{"formula": "MgInAlTe4", "sg": "I-4", "xc": "PET-MAD-S 1.6 (machine-learned potential)", "remark": "without LO-TO splitting", "top optical phonon [cm⁻¹]": 312}
{"formula": "Fe2Sb", "sg": "P4/nmm", "xc": "DFT (LDA)", "net moment [μB per atom]": 1.49}